Calculations on titanium monoselenide(100) surface (space group No. 62) (film 6.4 angstroms in thickness) with DFT-PBE yield a density of states within about 0.2 eV of the Fermi level of 0.840 states/eV per atom.
Calculations on ruthenium(001) surface (space group No. 225) (film 9.5 angstroms in thickness) with DFT-PBE yield a density of states within about 0.2 eV of the Fermi level of 1.544 states/eV per atom.
With revPBE, we obtain for a (111) surface slab of Al-Cu compound AlCu<sub>3</sub> (t ≈ 8 Å, outermost Al atoms replaced with Sb) (remark: doubtful) a density of states within about 0.2 eV of the Fermi level of 0.296 states/eV per atom.
With DFT-PBEsol, we obtain for MnGaGe (manganese gallium germanide) (space group No. 129) a density of states within about 0.2 eV of the Fermi level of 0.597 states/eV per atom, a spin polarisation near the Fermi level of -4.88 % and a largest spin moment on one atom of 2.128 μB. Experimentally, it has an ordered moment of 1.66 μB (Cu2Sb type, for Mn, M(I) site).